First-principles data

Q: What does r²SCAN give for ordered Zr₀.₅Ti₀.₅N [R3̄m] (spin-orbit: if heavy)?
A: The r2SCAN resistivity of a square wire of width 8 nm at 300 K, including any spin-orbit correction is 28.3 μΩ cm.

Q: What does r²SCAN give for AlZn₁₂La [Fm3̄c] (spin-orbit: if heavy)?
A: The r2SCAN resistivity of a square wire of width 8 nm at 300 K, including any spin-orbit correction is 52.7 μΩ cm.

Q: What does r²SCAN give for Sc3As2Se [Immm]?
A: The r2SCAN resistivity of a square wire of width 8 nm at 300 K, including any spin-orbit correction is 29.9 μΩ cm, the Drude relaxation time at 300 K (r2SCAN, with any spin-orbit correction) is 17.0 fs, the phonon-limited resistivity at 77 K from the Ziman formula (r2SCAN, including any spin-orbit correction) is 1.80 μΩ cm, the plasma frequency ωp (r²SCAN, with any spin-orbit correction) is 4.13 eV, the relative increase in electron-phonon resistivity with temperature at 300 K in r²SCAN (spin-orbit correction included, if any) is 0.383 % per K and the maximum-to-minimum directional resistivity ratio from r2SCAN with any spin-orbit coupling correction is 1.07.

Q: What does r²SCAN give for Ru₄Si₃ [I4/mmm] (spin-orbit: if heavy)?
A: The r2SCAN resistivity of a square wire of width 8 nm at 300 K, including any spin-orbit correction is 26.6 μΩ cm.

Q: What does r²SCAN give for In₂NaSe₂ [R3̄m] (spin-orbit: if heavy)?
A: The r2SCAN resistivity of a square wire of width 8 nm at 300 K, including any spin-orbit correction is 117.3 μΩ cm.

Task: estimate the r²SCAN result for Ni₃Mg₂Ge [P6₃/mmc] (spin-orbit: if heavy).
Answer: r2SCAN resistivity of a square wire of width 8 nm at 300 K, including any spin-orbit correction 20.2 μΩ cm

Q: What does r²SCAN give for Al₄NiLiAs₂ [R3̄m] (spin-orbit: if heavy)?
A: The r2SCAN resistivity of a square wire of width 8 nm at 300 K, including any spin-orbit correction is 35.5 μΩ cm.

Q: What does r²SCAN give for Al₄Mg₃ScB₁₆ [P6/mmm] (spin-orbit: if heavy)?
A: The r2SCAN resistivity of a square wire of width 8 nm at 300 K, including any spin-orbit correction is 27.1 μΩ cm.

Task: estimate the r²SCAN result for copper (Cu) [Fm3̄m].
Answer: r2SCAN resistivity of a square wire of width 8 nm at 300 K, including any spin-orbit correction 10.7 μΩ cm, Drude relaxation time at 300 K (r2SCAN, with any spin-orbit correction) 33.7 fs, phonon-limited resistivity at 77 K from the Ziman formula (r2SCAN, including any spin-orbit correction) 0.24 μΩ cm, plasma frequency ωp (r²SCAN, with any spin-orbit correction) 9.26 eV, relative increase in electron-phonon resistivity with temperature at 300 K in r²SCAN (spin-orbit correction included, if any) 0.366 % per K and maximum-to-minimum directional resistivity ratio from r2SCAN with any spin-orbit coupling correction 1.00

Q: What does r²SCAN give for Zr₃GeN [Cmcm] (spin-orbit: if heavy)?
A: The r2SCAN resistivity of a square wire of width 8 nm at 300 K, including any spin-orbit correction is 28.6 μΩ cm.

Q: What does r²SCAN give for Zr₂YB₆ [P6/mmm] (spin-orbit: if heavy)?
A: The r2SCAN resistivity of a square wire of width 8 nm at 300 K, including any spin-orbit correction is 22.6 μΩ cm.

Q: What does r²SCAN give for Sc₂SiBSe [P6₃/mmc] (spin-orbit: if heavy)?
A: The r2SCAN resistivity of a square wire of width 8 nm at 300 K, including any spin-orbit correction is 27.5 μΩ cm.

Q: What does r²SCAN give for YCuZn12 [Fm-3c] (spin-orbit: if heavy)?
A: The r2SCAN resistivity of a square wire of width 8 nm at 300 K, including any spin-orbit correction is 59.5 μΩ cm.

Task: estimate the r²SCAN result for Cu₃Pd [I4/mmm] (spin-orbit: if heavy).
Answer: r2SCAN resistivity of a square wire of width 8 nm at 300 K, including any spin-orbit correction 17.4 μΩ cm

Q: What does r²SCAN give for LiTi5N6 [C2/m] (spin-orbit: if heavy)?
A: The r2SCAN resistivity of a square wire of width 8 nm at 300 K, including any spin-orbit correction is 33.6 μΩ cm.

Q: What does r²SCAN give for Zr2AsP [P63/mmc] (spin-orbit: if heavy)?
A: The r2SCAN resistivity of a square wire of width 8 nm at 300 K, including any spin-orbit correction is 48.8 μΩ cm.

Q: What does r²SCAN give for Y₃C₂ [P3̄m1]?
A: The r2SCAN resistivity of a square wire of width 8 nm at 300 K, including any spin-orbit correction is 53.4 μΩ cm, the Drude relaxation time at 300 K (r2SCAN, with any spin-orbit correction) is 28.4 fs, the phonon-limited resistivity at 77 K from the Ziman formula (r2SCAN, including any spin-orbit correction) is 4.67 μΩ cm, the plasma frequency ωp (r²SCAN, with any spin-orbit correction) is 2.03 eV, the relative increase in electron-phonon resistivity with temperature at 300 K in r²SCAN (spin-orbit correction included, if any) is 0.408 % per K and the maximum-to-minimum directional resistivity ratio from r2SCAN with any spin-orbit coupling correction is 10.15.